| formula | symmetry | case | functional | distance from Au to O (the nearest O among the neighbors of Au and of its starting site) [Å] | stretching force constant between Au and O (the nearest O among the neighbors of Au and of its starting site) [eV/Å²] | distance from Au to O (the 2nd nearest O among the neighbors of Au and of its starting site) [Å] | stretching force constant between Au and O (the 2nd nearest O among the neighbors of Au and of its starting site) [eV/Å²] | distance from Au to O (the 3rd nearest O among the neighbors of Au and of its starting site) [Å] | stretching force constant between Au and O (the 3rd nearest O among the neighbors of Au and of its starting site) [eV/Å²] |
|---|---|---|---|---|---|---|---|---|---|
| monoclinic HfO2 | P21/c | Au on Hf's site, charge -3, Au relaxed off the site, like an interstitial beside a vacancy | r2SCAN | 1.99 | 15.9 | 2.01 | 15.2 | 2.63 | 0.4 |